Simulation summary

At the HSE06 level, CaNb2Ir2 intermetallic [I4/mmm] shows a D(E) averaged from about 0.4 eV below to about 0.4 eV above E_F of 0.396 states/eV per atom.
At the r2SCAN level, Zn12SbAs7O24 [P1] shows a directional harmonic mean hole mass ⟨1/m_h*⟩⁻¹ of 3.940 m0, a G_Hill of 17.32 GPa, a modulus of elasticity (Hill average) of 44.27 GPa, a highest zone-center phonon frequency of the computed cell of 811.8 cm^-1, an E_mix (ref. Zn3As2O6 and Zn3Sb2O6, both P21/c) of 0.532 meV atom⁻¹ and a ν_H of 0.278.
At the r2SCAN level, Hg substituting for Al in AlNbO4 [I41md] (1 in 6) (remark: doubtful: a missing or small moment may come from starting with too little spin, or none) shows a substitutional energy of 9.59 eV.
At the PBEsol level, a neutral Pt-site vacancy (next to 2 Mn and 10 Pt) in MnPt8 intermetallic [I4/mmm] (27-atom simulation cell, Mn-rich chemical potentials) shows a defect formation enthalpy ΔH_f of 1.00 eV.